Computed values

ZnBa2SeO6 in Fm-3m; DFT-PBEsol; bulk modulus K 131 GPa
ordered Hf0.75Ti0.25P in P3m1, at 7.5 GPa; BLYP; mean atomic volume 17.4 Å³/atom
InPd6Ta in P4/mmm; DFT (LDA) (remark: doubtful: it includes the strain energy of another functional's geometry); formation enthalpy -0.54 eV atom⁻¹
CF5NS2 in P-1, at 3 GPa; r2SCAN+D3(BJ); maximum first-shell N–neighbour separation r_max 1.217 Å; volume change -15.47 %
HgTa8 in I4/mmm; PET-OMat-S (machine-learned potential); formation enthalpy 0.08 eV atom⁻¹
SrMg2Y in P4/mmm; DFT-PBEsol; D(E) averaged from about 0.2 eV below to about 0.2 eV above EF 1.065 states/eV per atom; average band velocity magnitude at EF 2.628 10⁵ m/s; Hill shear modulus 16.20 GPa; VRH-averaged elastic modulus E 41.11 GPa; C11 38.46 GPa; C12 26.79 GPa
Pt5Mn in Cmmm; DFT-HSE06; lowest zone-center optical phonon frequency (negative if imaginary) 97.73 cm^-1
Ga3AlAs2Bi2 in Cmm2; TASK (remark: doubtful: so small a gap may close between the k-points); calculated energy band gap 0.02 eV